First-principles data

crystal	symmetry	theory	ΔE_f [eV per atom]
Cd2Hg2Se5Zn	C2, #5	r2SCAN+rVV10	-0.54
AgAsSe	Pnma, #62	r²SCAN	-0.09